Calculated properties

We ran r2SCAN+rVV10 on a NaLi2Bi(331) slab (space group Fm-3m) and found that its surface energy per unit area is 0.58 J m⁻².
When an A-site-ordered perovskite HoCu3Fe4O12(211) slab (space group Im-3) is calculated with DFT-r2SCAN, the surface energy per unit area is 1.27 J m⁻².
When Sr4Sn11NbO16 (space group P1) is calculated with DFT-r2SCAN, the density is 5.67 g/cm^3 and the cohesive energy (E_coh) is 4.79 eV atom⁻¹.
When Cu16OsMo7O32 (space group P1) is calculated with DFT-r2SCAN, the density is 5.47 g/cm^3, the formation energy with respect to competing phases is 53 meV atom⁻¹ and the cohesive energy (E_coh) is 4.88 eV atom⁻¹.
When PrBi2AuO4 (space group P4/mmm) is calculated with r2SCAN+rVV10, the density is 9.77 g/cm^3 and the formation energy with respect to competing phases is 78 meV atom⁻¹.
When a NbMo4Si3(211) slab (space group I4/mcm) is calculated with DFT-r2SCAN, the work function Φ is 4.50 eV.
We ran DFT-HSE06 on SrLaAl3O7 (space group Cmm2) and found that its computed minimum direct band gap is 6.27 eV and its computed fundamental gap including spin–orbit effects is 6.09 eV.
We ran DFT-r2SCAN on a ScNiC2(112) slab (space group P4/nmm) (spin polarization neglected) and found that its surface energy per unit area is 1.70 J m⁻².